Simulation summary

Compound & Symmetry & Case & Method & Remark & Highest phonon wavenumber at q = 0 (without LO–TO splitting) [cm-1] \\
\hline
Y2Sc5GaN8 & P4/mmm & -1% biaxial strain in the (001) plane & PBEsol & without LO-TO splitting & 617 \\